First-principles data

r²SCAN+rVV10 run on single adsorbed Cu atom on Cu(111) surface-alloyed with Sn to 25% of the top layer (remark: this method missed its lab check on metal adatoms; the added element's arrangement is assumed) finished: Ead, free-atom reference (negative for exothermic adsorption) = -3.149 eV
RPBE run on single Mo adatom on W(110) with 0.25 ML Cr substituted into the top layer (remark: the same calculation in r2SCAN+rVV10 missed its lab check on metal adatoms; the slab's magnetism may be an artefact; the added element's arrangement is assumed) finished: Ead, free-atom reference (negative for exothermic adsorption) = -5.334 eV
r²SCAN+rVV10 run on single W adatom on Ru(0001) with 0.25 ML In substituted into the top layer (remark: this method missed its lab check on metal adatoms; the slab's magnetism may be an artefact; the added element's arrangement is assumed) finished: Ead, free-atom reference (negative for exothermic adsorption) = -6.548 eV
r²SCAN+rVV10 run on a single Ru adatom on Mo(110) with Cr in a quarter of its top layer (remark: this method missed its lab check on metal adatoms; the added element's arrangement is assumed) finished: Ead, free-atom reference (negative for exothermic adsorption) = -6.135 eV